crystal & symmetry & functional & result \\
\hline
trigonal LiPbMnCl$_6$ & P$\bar{3}$1c, trigonal & r²SCAN+U & mean Bader basin volume (Li) 3.6 Å³; mean Bader basin volume (Pb) 23.6 Å³; mean Bader basin volume (Mn) 9.9 Å³; mean Bader basin volume (Cl) 30.2 Å³ \\
Mg4Ag3Ga4 & C2/m & r²SCAN & mean Bader charge (Mg) 1.56 e; mean Bader charge (Ag) -1.14 e; mean Bader charge (Ga) -0.69 e \\